rev-vdW-DF2 run on antiparallel bilayer of Bi2Se3 in AbCaB BaCbA stacking, sites lettered from the bottom, anions in capitals (remark: not checked against measurements; sensitive to the choice of valence shells) finished: energy relative to AbCaB CbAcB stacking = 124.08 meV per unit cell, distance from the top atomic plane of the lower layer to the bottom atomic plane of the upper layer = 3.626 Å